{"formula": "Ni2 Pd13", "sg": "P-1", "xc": "r2SCAN+rVV10", "work of adhesion to MgO(001) by r2SCAN+rVV10 [J/m²]": 1.05, "energy of the interface with MgO(001) by r2SCAN+rVV10 [J/m²]": 2.36, "wetting ratio with MgO(001) by r2SCAN+rVV10": 0.25}
{"formula": "As3 N1 Sn2 Zn2", "sg": "C2", "xc": "r2SCAN+rVV10", "work of adhesion to MgO(001) by r2SCAN+rVV10 [J/m²]": 0.34, "wetting ratio with MgO(001) by r2SCAN+rVV10": 0.20}
{"formula": "Hf1 Se4 Ta1", "sg": "P3m1", "case": "partner: MgO(001)", "xc": "r2SCAN+rVV10", "work of adhesion to MgO(001) by r2SCAN+rVV10 [J/m²]": 0.43}
{"formula": "Sb1 Te2", "sg": "P-3m1", "xc": "r2SCAN+rVV10", "work of adhesion to MgO(001) by r2SCAN+rVV10 [J/m²]": 0.28, "energy of the interface with MgO(001) by r2SCAN+rVV10 [J/m²]": 1.18}
{"formula": "Al2 Si2 Y1", "sg": "P-3m1", "xc": "r2SCAN+rVV10", "work of adhesion to MgO(001) by r2SCAN+rVV10 [J/m²]": 0.76, "energy of the interface with MgO(001) by r2SCAN+rVV10 [J/m²]": 1.53, "wetting ratio with MgO(001) by r2SCAN+rVV10": 0.37}